the aqueous cleavage of the Si-O bond of Si(CH3)2(OH)-OSi(OH)3 (a cluster model of a low-k organosilicate) by HF with HCl (3 further explicit waters, etchant at 1 mol/L, its parts already together, associative path) was studied in LC-ωPBE-D3(BJ)/SMD//B3LYP-D4 (remark: this method missed its lab check), where its Gibbs free energy of the reactant complex relative to the separated reactants at 25 °C equals 3.3 kJ mol⁻¹, its ΔG‡(TS1) relative to separated reactants (Si–F formation + 2 H transfers, 25 °C) equals 46.9 kJ mol⁻¹, its ΔGIM relative to the sum of the isolated reactants (adduct intermediate, T = 25 °C) equals 46.1 kJ mol⁻¹, its Gibbs energy change from the separated reactants to transition state 2 (Si–O bond scission accompanied by 2 hydrogen transfers) at 25 °C equals 58.2 kJ mol⁻¹ and its Gibbs free energy of the product complex relative to the separated reactants at 25 °C equals -1.7 kJ mol⁻¹.
Within PBE0-D3(BJ)/SMD//B3LYP-D4, the Ga(OH)₂(H₂O)-PH₂ + HO₂⁻ reaction in aqueous solution (Ga–P bond oxidation, GaP cluster model) (3 further explicit waters, etchant at 1 mol/L, multistep oxidation) (remark: this method missed its lab check; includes the metal's uptake of water; the metal may hold too few waters) is found to have a Gibbs free energy of the reactant complex relative to the separated reactants at 25 °C of -56.6 kJ mol⁻¹, a G(TS1) − G(separated reactants), P-O forms, O-O breaks, 2 H transfers, 25 °C of 38.0 kJ mol⁻¹, a Gibbs energy of the intermediate relative to the separated reactants (with the bond whole and no new group other than water on the metal after the oxidant has split, 25 °C) of -376.4 kJ/mol and a Gibbs energy change from the separated reactants to transition state 2 (Ga–P bond scission accompanied by 2 hydrogen transfers) at 25 °C of -326.0 kJ mol⁻¹.
the W-N bond-breaking reaction in wet etching of an oxidized tungsten nitride surface (modeled as the cluster WO₂(OH)-NHWO₂OH) by aqueous OH⁻ (3 further explicit waters, etchant at 1 mol/L, hydrolysis) was studied in LC-ωPBE-D3(BJ)/SMD//B3LYP-D4 (remark: this method missed its lab check; includes the metal's uptake of water; the metal may hold too few waters; forms with a further bridge, which can be much lower, were left out), where its Gibbs free energy of the reactant complex relative to the separated reactants at 25 °C equals -117.4 kJ mol⁻¹, its activation free energy ΔG‡ for breaking the W-N bond at 25 °C (referenced to infinitely separated reactants) equals -103.2 kJ mol⁻¹ and its Gibbs free energy of the product complex relative to the separated reactants at 25 °C equals -183.0 kJ mol⁻¹.
Within PBE0-D3(BJ)/SMD//B3LYP-D4, the aqueous cleavage of the Si-N bond of Si(NH2)2(OH)-NH2 (a cluster model of silicon nitride) by HO2⁻ (keeping its O-O bond) (3 further explicit waters, etchant at 1 mol/L, associative path) (remark: this method missed its lab check) is found to have a Gibbs free energy of the reactant complex relative to the separated reactants at 25 °C of -3.6 kJ mol⁻¹, a Gibbs free energy change at 25 °C from the separated reactants to transition state 1 (Si-O bond-forming step) of 39.0 kJ mol⁻¹, a Gibbs free energy of the first intermediate (adduct) relative to the separated reactants at 25 °C of 20.6 kJ mol⁻¹, a Gibbs energy ΔG of transition state 2 (transfer of hydrogen) relative to the infinitely separated reactants at 25 °C of 27.3 kJ mol⁻¹, a second-intermediate free energy referenced to the free reactants (adduct, 25 °C) of 7.2 kJ mol⁻¹ and a free energy of the H-transfer transition state TS3 relative to the isolated reactants at 25 °C of 7.7 kJ mol⁻¹.
the aqueous cleavage of the Si-H bond of SiH3-H by F⁻ with NH4⁺ (3 further explicit waters, etchant at 1 mol/L, its parts already together, associative path) was studied in LC-ωPBE-D3(BJ)/SMD//B3LYP-D4 (remark: this method missed its lab check), where its Gibbs free energy of the reactant complex relative to the separated reactants at 25 °C equals 24.9 kJ mol⁻¹, its Gibbs free energy change at 25 °C from the separated reactants to transition state 1 (Si-F bond-forming step) equals 63.6 kJ mol⁻¹, its ΔGIM relative to the sum of the isolated reactants (adduct intermediate, T = 25 °C) equals 55.4 kJ mol⁻¹, its ΔG(TS2, Si–H cleavage + H transfer) vs. separated reactants at 25 °C equals 92.1 kJ mol⁻¹ and its Gibbs free energy of the product complex relative to the separated reactants at 25 °C equals -22.4 kJ mol⁻¹.
aqueous-phase oxidation of the Si-Si bond of SiH₃-SiH₃ (Si cluster model) by Br₂ (3 further explicit waters, etchant at 1 mol/L, one-step oxidation) was studied in LC-ωPBE-D3(BJ)/SMD//B3LYP-D4 (remark: this method missed its lab check), where its Gibbs free energy of the reactant complex relative to the separated reactants at 25 °C equals 31.4 kJ mol⁻¹, its Gibbs energy of the transition state relative to the separated reactants (Si-O forms, Si-Br forms, Si-Si breaks and Br-Br breaks, 25 °C) equals 101.6 kJ/mol and its Gibbs free energy of the product complex relative to the separated reactants at 25 °C equals -283.7 kJ mol⁻¹.
the splitting of the Ge-Ge bond by aqueous F⁻ in the Ge(GeH₃)(OH)₂-GeH₃ cluster representing germanium (6 further explicit waters, etchant at 1 mol/L, associative path) was studied in ωB97M-V/C-PCM//B3LYP-D4 (remark: this method missed its lab check), where its Gibbs free energy of the reactant complex relative to the separated reactants at 25 °C equals 9.7 kJ mol⁻¹, its Gibbs free energy change at 25 °C from the separated reactants to transition state 1 (Ge-F bond-forming step) equals 30.6 kJ mol⁻¹, its Gibbs free energy of the first intermediate (adduct) relative to the separated reactants at 25 °C equals 31.5 kJ mol⁻¹, its Gibbs free energy ΔG at 25 °C of the second transition state, in which the Ge–Ge bond breaks, referenced to infinitely separated reactants equals 86.6 kJ mol⁻¹, its G_rel of intermediate 2 after bond scission and attachment of a new group to the center (25 °C, reference: separated reactants) equals 81.6 kJ mol⁻¹ and its free energy of the H-transfer transition state TS3 relative to the isolated reactants at 25 °C equals 98.1 kJ mol⁻¹.
Within ωB97M-V/C-PCM//B3LYP-D4, HF-mediated W–O bond scission in the WO₃ model cluster WO₂(OH)-OWO₂OH in water (2 further explicit waters, etchant at 1 mol/L, a path on which the metal first binds the new group) (remark: this method missed its lab check; includes the metal's uptake of water; the metal may hold too few waters; forms with a further bridge, which can be much lower, were left out) is found to have a Gibbs free energy of the reactant complex relative to the separated reactants at 25 °C of -29.0 kJ mol⁻¹, a first transition-state free energy with respect to infinitely separated reactants (tungsten–fluorine bond formation and hydrogen transfer, 25 °C) of -32.4 kJ mol⁻¹, a Gibbs free energy at 25 °C of intermediate Int1 (after the metal binds a new ligand other than water, before bond cleavage) referenced to the infinitely separated reactants of -60.1 kJ mol⁻¹, a ΔG‡ of TS2 (2 H transfers) measured from the separated reactants at 25 °C of -13.4 kJ mol⁻¹, a ΔG of the second intermediate vs. separated reactants (bond intact, new ligand other than H2O on the metal, 25 °C) of -62.4 kJ mol⁻¹ and a Gibbs free energy of the product complex relative to the separated reactants at 25 °C of -43.5 kJ mol⁻¹.
OH⁻-mediated Si–N bond breaking in the SiF₃-N(SiH₃)₂ cluster model of silicon nitride in water (1 further explicit water, etchant at 1 mol/L, associative path) was studied in r²SCAN-D4/SMD//B3LYP-D4 (remark: this method missed its lab check; with so few waters the separated reactants lie too high, so the etchant seems too reactive), where its Gibbs free energy of the reactant complex relative to the separated reactants at 25 °C equals 26.6 kJ mol⁻¹, its ΔGIM relative to the sum of the isolated reactants (adduct intermediate, T = 25 °C) equals -106.6 kJ mol⁻¹, its Gibbs energy change from the separated reactants to transition state 2 (Si–N bond scission accompanied by 2 hydrogen transfers) at 25 °C equals -25.8 kJ mol⁻¹ and its Gibbs free energy of the product complex relative to the separated reactants at 25 °C equals -125.1 kJ mol⁻¹.
Within DLPNO-CCSD(T)/CBS//B3LYP-D4 plus ωB97M-V/SMD solvation, the aqueous cleavage of the Si-Si bond of Si(OH)3-SiH2CH3 (a cluster model of carbon-doped silicon) by F⁻ (3 further explicit waters, etchant at 1 mol/L, associative path) (remark: this method missed its lab check) is found to have a Gibbs free energy of the reactant complex relative to the separated reactants at 25 °C of 19.4 kJ mol⁻¹, a Gibbs free energy change at 25 °C from the separated reactants to transition state 1 (Si-F bond-forming step) of 46.0 kJ mol⁻¹, a Gibbs free energy of the first intermediate (adduct) relative to the separated reactants at 25 °C of 36.5 kJ mol⁻¹, a Gibbs free energy ΔG at 25 °C of the second transition state, in which the Si–Si bond breaks, referenced to infinitely separated reactants of 80.1 kJ mol⁻¹, a G_rel of intermediate 2 after bond scission and attachment of a new group to the center (25 °C, reference: separated reactants) of 53.0 kJ mol⁻¹ and a Gibbs free energy of the product complex relative to the separated reactants at 25 °C of -87.2 kJ mol⁻¹.
the aqueous In(OH)₂(H₂O)-PH₂ + OH⁻ reaction (In–P cleavage, InP cluster model) (2 further explicit waters, etchant at 1 mol/L, hydrolysis) was studied in r²SCAN-D4/SMD//B3LYP-D4 (remark: this method missed its lab check; includes the metal's uptake of water; the metal may hold too few waters), where its Gibbs free energy of the reactant complex relative to the separated reactants at 25 °C equals -48.8 kJ mol⁻¹, its first transition-state Gibbs energy relative to separated reactants for In–P bond breaking at 25 °C equals 51.7 kJ mol⁻¹, its free energy of the intermediate referenced to the isolated reactants, bond broken with no new group other than water on the metal, T = 25 °C equals 40.8 kJ mol⁻¹, its Gibbs energy ΔG of transition state 2 (transfer of hydrogen) relative to the infinitely separated reactants at 25 °C equals 39.2 kJ mol⁻¹ and its Gibbs free energy of the product complex relative to the separated reactants at 25 °C equals -7.8 kJ mol⁻¹.
Within ωB97M-V/C-PCM//B3LYP-D4, HCl-assisted oxidation of Si(OSiH₃)₂(SiH₃)-H at its Si-H bond by H₂O₂ in aqueous solution (Si native oxide cluster model) (3 further explicit waters, etchant at 1 mol/L, its parts already together, one-step oxidation) (remark: this method missed its lab check) is found to have a Gibbs free energy of the reactant complex relative to the separated reactants at 25 °C of 35.7 kJ mol⁻¹, a ΔG‡ vs separated reactants (Si–O and H–O formation, Si–H and O–O cleavage, transfer of 2 H, 25 °C) of 132.8 kJ mol⁻¹ and a Gibbs free energy of the product complex relative to the separated reactants at 25 °C of -439.9 kJ mol⁻¹.
Within PBE0-D3(BJ)/SMD//B3LYP-D4, the aqueous cleavage of the Si-O bond of Si(OH)3-OH by OH⁻ (2 further explicit waters, etchant at 1 mol/L, associative path) (remark: this method missed its lab check) is found to have a Gibbs free energy of the reactant complex relative to the separated reactants at 25 °C of -18.1 kJ mol⁻¹, a Gibbs free energy change at 25 °C from the separated reactants to transition state 1 (Si-O bond-forming step) of 31.6 kJ mol⁻¹, a ΔGIM relative to the sum of the isolated reactants (adduct intermediate, T = 25 °C) of 8.1 kJ mol⁻¹, a Gibbs free energy of TS2 (Si–O bond cleavage) relative to the separated reactants at 25 °C of 32.7 kJ mol⁻¹ and a Gibbs free energy of the product complex relative to the separated reactants at 25 °C of -23.8 kJ mol⁻¹.
Within r²SCAN-D4/SMD//B3LYP-D4, the aqueous cleavage of the Ga-O bond of Ga(OH)2(H2O)-OSn(OH)3 (a cluster model of an oxide of In, Ga, Zn or Sn, such as IGZO or ITO) by water (3 further explicit waters, in pure water, hydrolysis) (remark: this method missed its lab check; includes the metal's uptake of water; the metal may hold too few waters; forms with a further bridge, which can be much lower, were left out) is found to have a Gibbs free energy of the reactant complex relative to the separated reactants at 25 °C of -84.4 kJ mol⁻¹, an activation free energy ΔG‡ for breaking the Ga-O bond at 25 °C (referenced to infinitely separated reactants) of -51.8 kJ mol⁻¹ and a Gibbs free energy of the product complex relative to the separated reactants at 25 °C of -69.4 kJ mol⁻¹.
the aqueous cleavage of the Si-N bond of SiF3-NHSi(OH)3 (a cluster model of silicon nitride) by F⁻ (3 further explicit waters, etchant at 1 mol/L, associative path) was studied in ωB97M-V/SMD//B3LYP-D4 (remark: this method missed its lab check), where its Gibbs free energy of the reactant complex relative to the separated reactants at 25 °C equals 11.2 kJ mol⁻¹, its Gibbs free energy change at 25 °C from the separated reactants to transition state 1 (Si-F bond-forming step) equals 16.3 kJ mol⁻¹, its Gibbs free energy of the first intermediate (adduct) relative to the separated reactants at 25 °C equals -38.5 kJ mol⁻¹, its G_rel(TS2) at 25 °C (Si–O bond making, isolated reactants = 0) equals -2.8 kJ mol⁻¹, its second-intermediate free energy referenced to the free reactants (adduct, 25 °C) equals -7.3 kJ mol⁻¹ and its ΔG(TS3, 2 H transfers) vs. separated reactants at 25 °C equals 13.0 kJ mol⁻¹.
Within r²SCAN-D4/SMD//B3LYP-D4, the aqueous oxidation of the Ge-Ge bond of GeH2-Ge on an edge of a ten-atom cage cut from germanium and capped with H, as on a (100) face (a cluster model of germanium) by H2O2 (3 further explicit waters, etchant at 1 mol/L, one-step oxidation) (remark: this method missed its lab check) is found to have a Gibbs free energy of the reactant complex relative to the separated reactants at 25 °C of 23.1 kJ mol⁻¹, an activation Gibbs energy ΔG‡ with respect to separated reactants, 2 Ge–O bonds forming as Ge–Ge and O–O bonds break, with H transfer, 25 °C of 104.7 kJ mol⁻¹ and a Gibbs free energy of the product complex relative to the separated reactants at 25 °C of -310.1 kJ mol⁻¹.
Within PBE0-D3(BJ)/SMD//B3LYP-D4, Si–O bond cleavage in SiF₃-OTi(OH)₃ (titanium silicate cluster model) by OH⁻ in aqueous solution (3 further explicit waters, etchant at 1 mol/L, associative path) (remark: this method missed its lab check; includes the metal's uptake of water; the metal may hold too few waters; forms with a further bridge, which can be much lower, were left out) is found to have a Gibbs free energy of the reactant complex relative to the separated reactants at 25 °C of -44.4 kJ mol⁻¹, a first transition-state free energy with respect to infinitely separated reactants (silicon–oxygen bond formation and hydrogen transfer, 25 °C) of -24.7 kJ mol⁻¹, a Gibbs free energy of the first intermediate (adduct) relative to the separated reactants at 25 °C of -62.8 kJ mol⁻¹, a G_rel(TS2) at 25 °C (Si–O bond making, isolated reactants = 0) of -22.4 kJ mol⁻¹, a second-intermediate free energy referenced to the free reactants (adduct, 25 °C) of -33.1 kJ mol⁻¹ and a G(INT3, adduct) − G(separated reactants) at 25 °C of -21.7 kJ mol⁻¹.
Within ωB97M-V/SMD//B3LYP-D4, the aqueous cleavage of the Ti-O bond of Ti(OH)3-OTi(OH)3 (a cluster model of TiO2) by water (3 further explicit waters, in pure water, hydrolysis) (remark: this method missed its lab check; includes the metal's uptake of water; the metal may hold too few waters; forms with a further bridge, which can be much lower, were left out) is found to have a Gibbs free energy of the reactant complex relative to the separated reactants at 25 °C of -4.2 kJ mol⁻¹, an activation free energy ΔG‡ for breaking the Ti-O bond at 25 °C (referenced to infinitely separated reactants) of 37.8 kJ mol⁻¹ and a Gibbs free energy of the product complex relative to the separated reactants at 25 °C of 26.8 kJ mol⁻¹.
H₃O⁺-assisted cleavage of the Ge–N bond in GeF₃-NHGe(OH)₃ (a model cluster for the oxidized germanium nitride surface) by HF in water (3 further explicit waters, etchant at 1 mol/L, its parts already together, associative path) was studied in ωB97M-V/C-PCM//B3LYP-D4 (remark: this method missed its lab check), where its Gibbs free energy of the reactant complex relative to the separated reactants at 25 °C equals 42.9 kJ mol⁻¹, its Gibbs free energy of the first intermediate (adduct) relative to the separated reactants at 25 °C equals 17.7 kJ mol⁻¹, its ΔG‡ of TS2 (3 H transfers) measured from the separated reactants at 25 °C equals 28.0 kJ mol⁻¹, its second-intermediate free energy referenced to the free reactants (adduct, 25 °C) equals 10.1 kJ mol⁻¹, its G_rel of TS3 (forming Ge···F bond, 2 H transfers, zero at separated reactants, 25 °C) equals -1.6 kJ mol⁻¹ and its G(INT3, adduct) − G(separated reactants) at 25 °C equals -45.5 kJ mol⁻¹.
the Si(NHSiH₃)(NH₂)₂-NH₂ + N(CH₃)₄⁺/OH⁻ reaction in water (Si–N cleavage, silicon nitride cluster model) (3 further explicit waters, etchant at 1 mol/L, its parts already together, associative path) was studied in ωB97M-V/SMD//B3LYP-D4 (remark: this method missed its lab check), where its Gibbs free energy of the reactant complex relative to the separated reactants at 25 °C equals 19.6 kJ mol⁻¹, its Gibbs free energy change at 25 °C from the separated reactants to transition state 1 (Si-O bond-forming step) equals 67.8 kJ mol⁻¹, its Gibbs free energy of the first intermediate (adduct) relative to the separated reactants at 25 °C equals 33.9 kJ mol⁻¹, its second-intermediate free energy referenced to the free reactants (adduct, 25 °C) equals 11.3 kJ mol⁻¹, its G(INT3, adduct) − G(separated reactants) at 25 °C equals 16.6 kJ mol⁻¹ and its Gibbs free energy of the product complex relative to the separated reactants at 25 °C equals -44.2 kJ mol⁻¹.
Within PBE0-D3(BJ)/SMD//B3LYP-D4, the oxidation of the Si-Si bond in the SiGe cluster model SiF₃-Si(GeH₃)₃ by aqueous H₂O₂ (3 further explicit waters, etchant at 1 mol/L, multistep oxidation) (remark: this method missed its lab check) is found to have a Gibbs free energy of the reactant complex relative to the separated reactants at 25 °C of 39.9 kJ mol⁻¹, a first transition-state free energy with respect to infinitely separated reactants (silicon–oxygen bond formation and hydrogen transfer, 25 °C) of 37.3 kJ mol⁻¹, a ΔGIM relative to the sum of the isolated reactants (adduct intermediate, T = 25 °C) of 32.5 kJ mol⁻¹, a Gibbs energy of the second transition state relative to the separated reactants (2 Si-O bonds form, Si-Si breaks, O-O breaks and H transfer, 25 °C) of 50.5 kJ/mol and a Gibbs free energy of the product complex relative to the separated reactants at 25 °C of -472.0 kJ mol⁻¹.
the H₂PO₄⁻ pathway for Si–N cleavage of the SiO_xN_y model cluster Si(OSiH₃)₂(NH₂)-NHSiH₃ in water (3 further explicit waters, etchant at 1 mol/L, associative path) was studied in r²SCAN-D4/SMD//B3LYP-D4 (remark: this method missed its lab check), where its Gibbs free energy of the reactant complex relative to the separated reactants at 25 °C equals 10.0 kJ mol⁻¹, its Gibbs free energy of the first intermediate (adduct) relative to the separated reactants at 25 °C equals -20.5 kJ mol⁻¹, its Gibbs energy ΔG of transition state 2 (transfer of hydrogen) relative to the infinitely separated reactants at 25 °C equals 7.4 kJ mol⁻¹, its second-intermediate free energy referenced to the free reactants (adduct, 25 °C) equals 1.0 kJ mol⁻¹, its G(TS3, Si-N breaking) − ΣG(isolated reactants) at 25 °C equals 20.6 kJ mol⁻¹ and its Gibbs free energy of the product complex relative to the separated reactants at 25 °C equals -59.0 kJ mol⁻¹.
Within PBE0-D3(BJ)/SMD//B3LYP-D4, OH⁻-mediated Si–N bond breaking in the Si(NH₂)₂(OH)-NHSiH₃ cluster model of silicon nitride in water (6 further explicit waters, etchant at 1 mol/L, associative path) (remark: this method missed its lab check) is found to have a Gibbs free energy of the reactant complex relative to the separated reactants at 25 °C of -8.5 kJ mol⁻¹, a first transition-state free energy with respect to infinitely separated reactants (silicon–oxygen bond formation and hydrogen transfer, 25 °C) of 52.8 kJ mol⁻¹, a Gibbs free energy of the first intermediate (adduct) relative to the separated reactants at 25 °C of 15.2 kJ mol⁻¹, a Gibbs energy ΔG of transition state 2 (transfer of hydrogen) relative to the infinitely separated reactants at 25 °C of 31.7 kJ mol⁻¹, a second-intermediate free energy referenced to the free reactants (adduct, 25 °C) of -0.4 kJ mol⁻¹ and a G(INT3, adduct) − G(separated reactants) at 25 °C of -6.6 kJ mol⁻¹.
H₃PO₄-mediated Sn–O bond scission in the SnO₂ model cluster Sn(OH)₃-OSn(OH)₃ in water (3 further explicit waters, etchant at 1 mol/L, a path on which the metal first binds the new group) was studied in PBE0-D3(BJ)/SMD//B3LYP-D4 (remark: this method missed its lab check; includes the metal's uptake of water; the metal may hold too few waters; forms with a further bridge, which can be much lower, were left out), where its Gibbs free energy of the reactant complex relative to the separated reactants at 25 °C equals -72.3 kJ mol⁻¹, its ΔG(INT) relative to isolated reactants (bond unbroken, new metal-bound group other than H₂O, T = 25 °C) equals -101.2 kJ mol⁻¹, its Gibbs free energy of TS2 (Sn–O bond cleavage) relative to the separated reactants at 25 °C equals -59.8 kJ mol⁻¹ and its Gibbs free energy of the product complex relative to the separated reactants at 25 °C equals -85.5 kJ mol⁻¹.
Within ωB97M-V/SMD//B3LYP-D4, the aqueous cleavage of the Si-N bond of Si(CH3)3-NHSiH3 (a cluster model of SiCN) by two HF (3 further explicit waters, etchant at 1 mol/L, its parts already together, associative path) (remark: this method missed its lab check) is found to have a Gibbs free energy of the reactant complex relative to the separated reactants at 25 °C of 12.6 kJ mol⁻¹, a first transition-state free energy with respect to infinitely separated reactants (silicon–fluorine bond formation and hydrogen transfer, 25 °C) of 31.6 kJ mol⁻¹, a ΔGIM relative to the sum of the isolated reactants (adduct intermediate, T = 25 °C) of 8.7 kJ mol⁻¹ and a Gibbs free energy of the product complex relative to the separated reactants at 25 °C of -35.2 kJ mol⁻¹.
Within ωB97M-V/SMD//B3LYP-D4, the aqueous cleavage of the Hf-O bond of Hf(OH)3-OZr(OH)3 (a cluster model of doped or mixed HfO2) by water (3 further explicit waters, in pure water, hydrolysis) (remark: this method missed its lab check; includes the metal's uptake of water; the metal may hold too few waters; forms with a further bridge, which can be much lower, were left out) is found to have a Gibbs free energy of the reactant complex relative to the separated reactants at 25 °C of -101.4 kJ mol⁻¹, an activation free energy ΔG‡ for breaking the Hf-O bond at 25 °C (referenced to infinitely separated reactants) of -46.6 kJ mol⁻¹ and a Gibbs free energy of the product complex relative to the separated reactants at 25 °C of -63.5 kJ mol⁻¹.
the aqueous oxidation of the Si-B bond of SiH2(OH)-BH3⁻ (a cluster model of boron-doped silicon) by H2O2 with HCl (3 further explicit waters, etchant at 1 mol/L, its parts already together, one-step oxidation) was studied in LC-ωPBE-D3(BJ)/SMD//B3LYP-D4 (remark: this method missed its lab check), where its Gibbs free energy of the reactant complex relative to the separated reactants at 25 °C equals 4.3 kJ mol⁻¹, its Gibbs free energy of activation from the separated reactants, Si–O and B–O forming, Si–B and O–O breaking, H transferred, T = 25 °C equals 131.8 kJ mol⁻¹ and its Gibbs free energy of the product complex relative to the separated reactants at 25 °C equals -488.3 kJ mol⁻¹.